Calculated properties

Calculations on LaYV2O8 [I-4m2, No. 119] with HSE06 yield a cell volume per atom of 14 Å^3/atom.

With r2SCAN, we obtain for Sc8GaS4 [I4/m, No. 87] a cell volume per atom of 20 Å^3/atom.